First-principles data

Q: What does optB88-vdW on rev-vdW-DF2 geometries give for an ordered monolayer of the carboxylic acid C9H18O2 (R-COOH → RCOO* + ½ H2, R = octyl) on clean Cu(100) (remark: this kind of calculation missed its lab check)?
A: The grafting density σ with minimum energy per molecule (σ = 3.94, 4.51 or 5.26) is 5.26 molecules/nm².

Q: What does r²SCAN+rVV10 on rev-vdW-DF2 geometries give for an ordered monolayer of the carboxylic acid C13H23F3O2 (R-COOH → RCOO* + H*, R = 12,12,12-trifluorododecyl, H* on a surface anion) on clean α-Al2O3(0001) surface (remark: this kind of calculation missed its lab check; at one density or more, includes a rearrangement of the surface; at one density or more, a surface atom has sunk, which raises the work function, and another form may be as low)?
A: The grafting density σ with minimum energy per molecule (σ = 2.56, 3.41 or 3.83) is 3.83 molecules/nm².